First-principles data

[optB88-vdW//rev-vdW-DF2] the reaction chd* → cyclo[CH2CHCHCHCHCH]* + H* on Mo(110) precovered with 10.7 F per nm², 1.12 nm² cell, chd: 1,3-cyclohexadiene (remark: the same calculation in rev-vdW-DF2 missed its lab check on clean surfaces' barriers; the layer has a lower arrangement that the search missed; the layer rearranges into a higher form than its reference, and a lower one may exist; any barrier to entering the layer is left out): TS energy vs. gas-phase reactant = -1.77 eV
[rev-vdW-DF2] the reaction HCOOH* → HCOO* + H* on Ir(111) precovered with 1.9 (EtCp) per nm², 1.61 nm² cell (remark: this method missed its lab check on clean surfaces' barriers; any barrier to entering the layer is left out): TS energy vs. gas-phase reactant = -0.44 eV
[RPBE//rev-vdW-DF2] reaction Rh(cod)(Cp)* → Rh(cyclo[CCHCHCHCH])(cod)* + H* on Rh(211) precovered with 7.9 NH per nm², 1.78 nm² cell, cod: 1,5-cyclooctadiene: TS energy vs. gas-phase reactant = 1.63 eV
[RPBE//rev-vdW-DF2] N2H4* → NH2NH* + H* on Ru(0001) with 1.3 chd per nm², 1.59 nm² cell, chd: 1,3-cyclohexadiene (remark: the search may have missed a lower arrangement of the layer; any barrier to entering the layer is left out): TS energy vs. gas-phase reactant = 0.43 eV